Calculated properties

| formula | symmetry | case | method | remark | ⁹¹Zr isotropic hyperfine coupling constant [MHz] |
|---|---|---|---|---|---|
| monoclinic ZrO2 | P21/c | Ga on Zr's site next to Ta on Zr's site, charge +1, spin 1/2, about C1 symmetry, nucleus: Zr with 7 O at 2.04 to 2.27 Å, 2.27 Å from the atom with the most spin | r²SCAN on HSE06 geometries | a lower, rearranged state exists; the isotropic part is numerically unsure by about 3 MHz; the isotropic part lacks core polarization; in a test radical the isotropic part was over 25% off the all-electron value | 9.30 |